DFT results

When the (100) surface plane of NiAlNO in P4/nmm, #129 (thickness t = 3.5 Å) is calculated with r2SCAN, the surface energy is 0.90 J/m².
We ran r2SCAN on the (11-20) surface of BaAgP in P63/mmc (8.9 Å film) and found that its surface energy is 0.80 J/m².
We ran r2SCAN on SrAu3Ga4 in P4/mmm, #123 and found that its density of states within about 0.4 eV of the Fermi level is 0.345 states/eV per atom.
When the (100) surface plane of Pu in Fddd, #70 (thickness t = 9.6 Å) is calculated with PBEsol, the density of states within about 0.2 eV of the Fermi level is 3.186 states/eV per atom.
We ran HSE06 on a (010)-oriented film of Mg2BN2Br (thickness ≈ 10 Å, P substituted for the outermost B) and found that its calculated smallest direct gap is 2.933 eV.
When a neutral Ge-site vacancy (VGe) (next to 2 Ge and 2 Si) in Si3Ge2Sn in P1, #1 (48-atom supercell, referenced to the pure elements) is calculated with r2SCAN (remark: doubtful: a label or description may not fit the structure that was computed), the defect formation energy is 1.30 eV.
We ran r2SCAN on the (110) surface plane of Co2Pd3Ni4 in C2/m, #12 (thickness t = 10.2 Å) and found that its work function is 4.50 eV.
We ran EV93 on a neutral Ga-on-Ni antisite in ScNiGa5 in P4/mmm (28-atom cell) and found that its density of states within about 0.4 eV of the Fermi level is 0.359 states/eV per atom.